According to r2SCAN molecular dynamics, the recoil ejection of F from the surface of (-111) facet of monoclinic HfO2, bare before replacement of O by 2 F at 0.8 nm⁻² (kick along the outward normal to the F atom, which has 3 F-Hf bonds to the surface and is outermost, 1.31 nm² cell at 0 K, one trajectory after a recoil of 7.889 eV) has an attractive force drawing F back to the surface after 6.15 fs of 2.77 eV/Å, an attractive force drawing F back to the surface after 12.93 fs of 2.61 eV/Å, an attractive force drawing F back to the surface after 19.24 fs of 1.96 eV/Å, an attractive force drawing F back to the surface after 27.68 fs of 1.36 eV/Å, an attractive force drawing F back to the surface after 37.01 fs of 0.93 eV/Å and an attractive force drawing F back to the surface after 45.41 fs of 0.65 eV/Å. According to transition-state theory on r2SCAN+rVV10, the ligand transfer F* + SnCl4 → Cl* + SnFCl3, which hands Cl to a top Si atom (originally bonded to 3 O and 1 F) on low-cristobalite SiO2(101) with 4.9 F per nm² (1.63 nm² cell) (remark: this method missed its lab check on barriers) has a log10 r (r in s⁻¹ per free site) from the gas phase at 1 Torr, 150 °C of -13.6, a log10 r (r in s⁻¹ per free site) from the gas phase at 1 Torr, 250 °C of -11.0, a log10 r (r in s⁻¹ per free site) from the gas phase at 1 Torr, 350 °C of -9.1, a log10 k_ads→TS (s⁻¹) at 150 °C, adsorbed state as reactant of -6.2, a log10 k_ads→TS (s⁻¹) at 250 °C, adsorbed state as reactant of -2.8 and a log10 k_ads→TS (s⁻¹) at 350 °C, adsorbed state as reactant of -0.6. At the DFT-HSE06 level, a Ti–P defect pair (Ti_Si–P_Si) in beta-trisilicon tetranitride (charge -2, spin 1/2, about C1 symmetry, nucleus: Ti with 4 N at 1.93 to 1.99 Å, part of the defect and with the most spin) (remark: transition-metal guests' couplings missed their lab check; much of the isotropic part may be the PAW potential's error; the orbital term is left out, and may be large) shows an isotropic hyperfine parameter a for ⁴⁷Ti of 33.1 MHz. At the DFT-r2SCAN level, an O atom (bonded to 2 In, 1 Ga and 1 Zn; 3.99 Å from the defect) at interstitial H (charge -1; as a hydroxyl; nearest metals Zn at 2.5 Å, In at 2.5 Å, In at 2.7 Å, In at 2.8 Å and In at 3.0 Å) in amorphous phase of In-Ga-Zn-O with 4:1:1 cation stoichiometry (remark: not checked against measurements; a learned potential made the glass; metals trap two of the electrons, and in HSE06 such forms are almost never as stable as charge +1; includes a lasting rearrangement of the glass; without the cell's charged background, about 0.2 eV higher per unit of positive charge; with the core hole its sign may differ) shows an O 1s binding energy shift without final-state effects, relative to the O average in the defect-free film of 0.60 eV and an initial-state O 1s core-level binding energy shift relative to the same atom in the defect-free structure of 0.10 eV. According to r2SCAN on r2SCAN+rVV10 geometries, an S atom (bonded to 4 F, and to 2 Si of the surface) of intact adsorbed SF4 on bare Pnma-NiSi(010) (shortest cell edge along b) (coverage 0.89 per nm²) (remark: the thin slab distorts; the surface is metastable, as it has a lower form; at best metastable, as a reacted form is lower) has an atoms-in-molecules (AIM) charge on S in the ground state of 1.65 e, a Bader charge of S with the core hole (hole charge included) of 1.14 e and an adsorbate Bader electron gain in the core-hole state (overstates charge transfer) of 0.85. At the DFT-r2SCAN level, an O atom (bonded to 2 Ga and 2 Zn; 3.57 Å from the defect) at an O vacancy holding one H (charge +1; as H on metal; the missing O was bonded to 2 Ga and 2 Zn; nearest metals Ga at 2.2 Å, Zn at 2.4 Å, Ga at 2.4 Å, Zn at 2.6 Å and Ga at 3.5 Å) in amorphous Ga-Zn mixed oxide with a molar Ga-to-Zn ratio of 2:1 (remark: not checked against measurements; a learned potential made the glass; without the cell's charged background, about 0.2 eV higher per unit of positive charge; with the core hole its sign may differ) shows an O 1s binding energy shift without final-state effects, relative to the O average in the defect-free film of 0.19 eV and an initial-state O 1s core-level binding energy shift relative to the same atom in the defect-free structure of 0.14 eV. According to HSE06 on r2SCAN geometries, a Zn atom (bonded to 5 O; to 4 O without the defect; 2.51 Å from the defect) at an O vacancy holding two H (charge +2; as one H on metal and a hydroxyl; the missing O was bonded to 2 Ga and 1 Zn; nearest metals Ga at 1.8 Å, Ga at 1.9 Å, Zn at 2.6 Å, Zn at 3.2 Å and Ga at 3.4 Å) in amorphous phase of In-Ga-Zn-O with 1:3:6 cation stoichiometry (remark: such values missed their lab check; a learned potential made the glass) has a ⁶⁷Zn NQCC (C_Q) of 10.3 MHz. According to binary-encounter-Bethe (BEB) theory on G0W0 levels//ωB97X-D3(BJ), gaseous SiMe2Cl2 (name: dichlorodimethylsilane) (remark: not checked against measurements) has a total EI cross section (12 eV) of 0.129 Å², a total EI cross section (15 eV) of 1.78 Å², a total EI cross section (20 eV) of 5.76 Å², a total EI cross section (30 eV) of 11.2 Å², a total EI cross section (50 eV) of 15.4 Å² and a total EI cross section (70 eV) of 16.0 Å². According to optB88-vdW//rev-vdW-DF2, MoCl5 adsorbed on the Cl-precovered (4.8 nm⁻²), Si-terminated (112) surface of tetragonal MoSi2 (1.24 nm² cell) (remark: the same calculation in rev-vdW-DF2 missed its lab check on clean surfaces; the surface itself rearranges; the layer rearranges into a higher form than its reference, and a lower one may exist; it may split as it lands) has an adsorption energy E_ads (negative = bound) of -1.34 eV. According to DFT (LDA), Si-doped polar orthorhombic Hf0.25Zr0.75O2 (Pca2₁) with Si on 3.12% of cation sites (stress-free, one quasi-random Zr24Hf7SiO64 cell, lowest unconstrained path found for polarization reversal in 32 formula units) (remark: not checked against measurements) has a switching barrier Eb of 12.2 meV per formula unit. According to r2SCAN on HSE06 geometries, substitutional Re on the Zn site (Re_Zn) in wurtzite zinc monoxide (charge +3, spin 1, about C3v symmetry, nucleus: Zn with 4 O at 1.95 to 2.09 Å, 3.46 Å from the atom with the most spin, mean of 3 alike) (remark: the isotropic part lacks core polarization) has an isotropic hyperfine coupling constant of ⁶⁷Zn of 6.04 MHz and a ⁶⁷Zn anisotropic hyperfine constant b (A∥ = a + 2b) of 0.45 MHz. According to r2SCAN+rVV10, a bilayer of SnSSe (S-Sn-Se from the bottom) on SnSSe (Se-Sn-S from the bottom) in AcB CbA stacking (sites lettered from the bottom, anions in capitals) (remark: not checked against measurements) has a VBM with respect to the top-side vacuum level (at 0.08 of the way from Γ to M) of -6.374 eV, a fraction of the VBM state localized on layer 1 from the bottom of 50 %, a fraction of the VBM state localized on layer 2 from the bottom of 50 %, a conduction band minimum at M relative to the top vacuum level of -5.269 eV, a layer 1 character of the conduction-band minimum (bottom layer = 1) of 50 % and a layer 2 character of the conduction-band minimum (bottom layer = 1) of 50 %. At the RPBE ΔSCF on r2SCAN+rVV10 geometries level, a Cl atom (in Cl2OW; bonded to W, and to Rh of the surface) of reacted WOCl4 (split into Cl2OW (on Rh) and 2 × Cl (on Rh)) on bare Rh(111) slab (coverage 1.01 per nm²) (remark: its lab check passed, but had no case like this; other products may be lower) shows a Cl 2p3/2 core-level binding energy relative to EF (calibrated against one experimental peak) of 198.85 eV. According to r2SCAN + one-dimensional multiphonon theory with HSE06 coupling, a vacancy–P defect pair (V_C–P_Si) in 4H-carborundum (on the quasi-cubic site of C and the quasi-cubic site of Si, net spin 0 μB at charge +1 and 1 μB at charge 0, in a metastable form at charge +1) (remark: the carrier changes its orbital on the way; from an extrapolated curve; other routes probably dominate; such values missed their lab check badly, and real capture can be far faster) has a direct MPE electron capture cross section at 300 K (initial charge +1) of 8e-17 cm². According to optB86b-vdW, a parallel bilayer of CdI2-type PbBr2 in AbC AbC stacking (sites lettered from the bottom, anions in capitals) (remark: not checked against measurements) has a calculated E_gap of 2.65 eV. At the RPBE//rev-vdW-DF2 level, SiHI3* ⟶ SiI3* + H* on the Si-terminated ZrSi2(021) surface (c < a < b) (remark: the path may rise further; only an estimate, as no saddle converged; the reactant is unbound in this method, so this means little; the top lies below the separated reactants or products) shows an Ea from the adsorbed reactant of -0.22 eV.